Simulation summary

Compound & Space group & Case & Theory & Wavenumber below which vibrational modes carry 50% of the heat current [1/cm] & Wavenumber below which vibrational modes carry 90% of the heat current [1/cm] \\
\hline
yttrium copper tin sulfide (Y3CuSnS7) & P6_3 & at 600 K & r2SCAN meta-GGA & 38 & 115 \\
SnGe2As3 & C2/m & at 600 K & r²SCAN+rVV10 & 43 & 95 \\
rock-salt columbium carbide & - & at 300 K & r2SCAN meta-GGA & 157 & 204 \\
calcium zirconium selenide (Ca6ZrSe8) & Fm-3m & at 600 K & r²SCAN+rVV10 & 55 & 143 \\